With PBEsol, we obtain for a neutral N_i center in GeSi2N4 (P21/m) (28-atom simulation cell, with respect to the elemental phases) a formation energy E_f of 4.84 eV.

Calculations on a neutral Y_Mg center (site 2 of 2) in YMg2 Laves phase (Y-rich environment, 36 atoms per supercell) with PET-OMat-S (machine-learned potential) yield a formation energy E_f of 0.33 eV.

Calculations on a neutral V_Te center (site 4 of 4) in In2Te3 (Immm) (In-rich environment, 30 atoms per supercell) with PBEsol (remark: doubtful: it includes the strain energy of another functional's geometry) yield a formation energy E_f of -0.41 eV.

With PBE, we obtain for a neutral V_I center in Au2S3I (R-3m) (24-atom simulation cell, with respect to the elemental phases) (remark: doubtful: it includes the strain energy of another functional's geometry) a formation energy E_f of -0.03 eV.